DFT results

vanadium difluoride (VF$_{2}$) (space group I4$_{1}$/amd, #141) / r2SCAN+U / theoretical E$_{g}$^dir: 3.11 eV
cesium bisulfide (CsHS) (space group P4/nmm, #129) / r2SCAN meta-GGA / theoretical energy gap: 3.3 eV
Al$_{5}$Bi$_{2}$Se$_{8}$Br$_{5}$ (space group P3m1, #156) / r2SCAN+rVV10 / net magnetization: 0.0 μB/atom
calcium silicon nitride (CaSiN$_{2}$) (space group I$\bar{4}$2d, #122) / G0W0 with the Bethe-Salpeter equation (from r2SCAN) / G0W0-BSE energy of the first direct exciton: 5.82 eV / theoretical electron–hole binding energy counted in the optical gap E$_{opt}$: 0.57 eV
Be$_{2}$PtMn (space group Fm$\bar{3}$m, #225) / r2SCAN meta-GGA / modulus of rigidity (G): 64 GPa / E-modulus: 171 GPa
TiNi8 (space group I4/mmm) / r2SCAN meta-GGA / ΔH$_{f}$: -0.2 eV atom⁻¹
BaPbO2 (space group Cc) / r2SCAN meta-GGA / ΔH$_{f}$: -2.1 eV atom⁻¹
Ni3Cm4O9 (space group C2/m) / HSE06 hybrid DFT / theoretical energy gap: 3.0 eV
rock-salt BaTe (space group Fm-3m) / r2SCAN meta-GGA / ΔH$_{f}$: -2.1 eV atom⁻¹ [expt.: formation enthalpy = -266 kJ/mol (NaCl type (B1), 298 K)]
SnPt$_{2}$Sc$_{2}$ (space group P3m1, #156) / r2SCAN meta-GGA / cell volume per atom: 20 A^3/atom
ZrTeS (space group P3m1, #156) / r2SCAN+D4 / calculated density: 5.06 g/cm3 / E$_{hull}$ (compound itself excluded from the hull): 6 meV atom⁻¹
ZnCuPtPd (space group P4/mmm, #123) / r2SCAN meta-GGA / cell volume per atom: 14 A^3/atom
FeRb$_{2}$Br$_{4}$ (space group P$\bar{1}$, #2) / r2SCAN+U / calculated density: 3.53 g/cm3 / E$_{hull}$ (compound itself excluded from the hull): -1 meV atom⁻¹
CeSeSI$_{2}$ (space group C2/m, #12) / r2SCAN+rVV10 / calculated density: 4.73 g/cm3 / E$_{hull}$ (compound itself excluded from the hull): 50 meV atom⁻¹ / atomization energy per atom: 3.86 eV atom⁻¹
Ba2(C2O4)F2 (space group C2/m) / HSE06 hybrid DFT / theoretical E$_{g}$^dir: 5.51 eV
wurtz-stannite MgCu$_{2}$SiS$_{4}$ / r2SCANh / theoretical E$_{g}$^dir: 2.97 eV / calculated density: 3.42 g/cm3 / E$_{hull}$ (compound itself excluded from the hull): -18 meV atom⁻¹ [expt.: band gap = 3.2 eV (orthorhombic), density = 3.392 g/cm³ (orthorhombic, from X-ray cell)]
NiAu(CN)3 (space group C2/m) / r2SCAN meta-GGA / maximum magnetic moment on an individual atom: 1.55 μ_B / magnetization: 0.00 T / energy of the lowest non-ferromagnetic order relative to the ferromagnetic state: -17 meV per magnetic atom
In$_{4}$Y$_{3}$Eu (space group I4/mmm, #139) / r2SCAN meta-GGA / net magnetization: 0.0 μB/atom
Cu$_{7}$Ag$_{2}$O$_{8}$ (space group P2/m, #10) / r2SCAN meta-GGA / net magnetization: 0.0 μB/atom
MgScO(BO3) (space group C2/m) / DFT (PBE) / ΔH$_{f}$: -2.9 eV atom⁻¹
Ga$_{2}$SeS (space group P6$_{3}$mc, #186) / HSE06 hybrid DFT / theoretical energy gap: 2.4 eV
Y$_{2}$Ca$_{2}$Te$_{5}$ (space group R$\bar{3}$m, #166) / r2SCAN+rVV10 / exfoliation energy: 15.5 meV/Å^2
Pt$_{3}$Mg$_{5}$Nd (space group Amm2, #38) / r2SCAN meta-GGA / cell volume per atom: 20 A^3/atom
CrFe$_{2}$MgO$_{6}$ (space group Pna2$_{1}$, #33) / r2SCAN meta-GGA / ΔH$_{f}$: -2.0 eV atom⁻¹